Calculations on IrCo2AlGa2 (space group I4mm) with DFT-LDA yield a DOS within ~0.4 eV of EF of 0.471 states/eV per atom, a near-EF spin polarization of 2.92 % and a highest spin magnetic moment among all atomic sites of 0.111 Bohr magnetons. Calculations on TaNb2AlB8 (space group P6/mmm) with MS-PBEl yield a DOS within ~0.4 eV of EF of 0.237 states/eV per atom.